## monoclinic Li₅InO₄ (P2/m, No. 10)
DFT-PBEsol results
heat of formation: -1.9 eV per atom

## monoclinic Be₂Si₂P₃Sb (C2, No. 5)
DFT-PBEsol results
remark: doubtful
εs: 12